Q: What does r²SCAN+D3(BJ)+SOC give for Al3B5N8 in P3m1, No. 156 (remark: doubtful: it includes the strain energy of another functional's geometry)?
A: The formation enthalpy is -0.63 eV per atom.